First-principles data

compound & space group & case & theory & result & lab value \\
\hline
cubic Tc$_{2}$FeGe & Fm$\bar{3}$m & - & PBE & highest magnetic moment on any atom 2.39 Bohr magnetons; J$_{s}$ 0.00 T; absolute value of the spin polarization at E$_{F}$ 0.0 %; energy advantage of parallel spin alignment over the best alternative arrangement -20 meV per magnetic atom & - \\
tetragonal CsRuPt$_{3}$P$_{2}$ & P4/nmm & - & the learned potential PET-MAD (at r2SCAN's structures) & energy of formation ΔE$_{f}$ from a machine-learned interatomic potential -0.533 eV per atom; MLIP-predicted E(compound) − E(mixture of competing compositions) 68 meV atom⁻¹; MLIP pressure at the DFT cell 0.6 GPa & - \\
HfTiCl4 & Pmmn & - & r2SCAN+D4 & average volume per atom 20.4 A^3/atom & - \\
V3Al2 & I4/mmm & - & r2SCAN & total magnetic moment per atom 0.00 μ_B/atom & - \\
trigonal Li$_{2}$Mg$_{4}$O$_{5}$ & P$\bar{3}$m1 & - & an optimally tuned hybrid & computed energy gap 8.32 eV & - \\
BaAc2Te3S3 & Pmmn & - & r2SCAN+rVV10, from the optical spectrum & intraband plasma frequency 5.21 eV & - \\
orthorhombic LaRh & Cmcm & element: Rh & r2SCAN, initial state alone & average rhodium 3d5/2 XPS binding energy (initial-state estimate) 305.94 eV; range of initial-state Rh 3d5/2 binding energies across sites 0.00 eV & - \\
monoclinic BaB$_{3}$O$_{5}$(OH) & P2$_{1}$ & - & r2SCAN & average volume per atom 11.6 A^3/atom & - \\
gamma-gallium monoselenide & R3m & - & r2SCAN+D4, averaged at 300 K & average hole effective mass 0.40 m0 & GaSe (phase not stated): hole mass 0.5 m_e (density-of-states, approximate value, p-type, Hall constant) \\
hexagonal Ca$_{2}$NiCu & P6$_{3}$/mmc & - & a learned potential, which relaxed it where DFT didn't & MLIP equilibrium volume V$_{0}$ 25.60 A^3/atom; formation energy from geometry optimization with a machine learning interatomic potential alone -0.055 eV per atom; MLIP E$_{hull}$ (MLIP-relaxed structure) 47 meV atom⁻¹ & - \\
hexagonal SrPdC$_{3}$ & P6/mmm & - & anisotropic Eliashberg theory in PBEsol & critical temperature within the anisotropic Migdal–Eliashberg formalism 0.5 K & - \\
Sn3SbP4 & Pm-3m & - & r2SCAN & heat of formation 0.04 eV per atom & - \\
orthorhombic CrSeCl & Pmma & - & r2SCAN+rVV10 & energy separation to the next band at the valence band maximum 0.74 eV; minimum energy separation to the next conduction band for states near the CBM 0.49 eV; smallest separation ΔE$_{min}$ to the next band for near-edge hole states 0.60 eV & - \\
CsRb3AgSb & Cmcm & - & HSE06 & computed energy gap 0.82 eV & - \\
hexagonal Sr$_{2}$ZnAlGe$_{2}$ & P$\bar{6}$m2 & - & r2SCAN & average volume per atom 25.1 A^3/atom & - \\
trigonal CaLa$_{2}$SbPo$_{2}$ & P$\bar{3}$m1 & - & r2SCAN & room-temperature resistivity 39.2 micro-ohm cm & - \\